Calculated properties

Formula & Case & Functional & Remark & Calculated mean energy of the third-lowest majority-spin impurity band in the gap (above the valence band edge) [eV] & Calculated bottom of the third-lowest majority-spin impurity band in the gap (above the valence band edge) [eV] & Calculated top of the third-lowest majority-spin impurity band in the gap (above the valence band edge) [eV] & Filling of the third-lowest majority-spin impurity band in the gap [%] & Share on Al of the third-lowest majority-spin impurity band in the gap [%] & Share on Al's neighbors of the third-lowest majority-spin impurity band in the gap [%] \\
\hline
4H-SiC (P63mc) with Al on 6.25% of the C sites (3.0×10²¹ cm⁻³) & periodic array of neutral dopants, site beside 4 Si (hexagonal), at the undoped r2SCAN lattice, site symmetry 3m, no spin-orbit coupling & r²SCAN & not checked against measurements; another form is close in energy, and other methods may prefer it & 2.13 & 1.22 & 2.83 & 60 & 24 & 38 \\